RbGdPdO3 (C2/m) was studied in PBE+U, where its maximum spin magnetic moment on a single atom equals 6.840 μ_B.
Within HSE06, BaCaO6Ti2 (#121) is found to have a theoretical smallest valence-to-conduction band gap at the same k-point of 3.541 eV.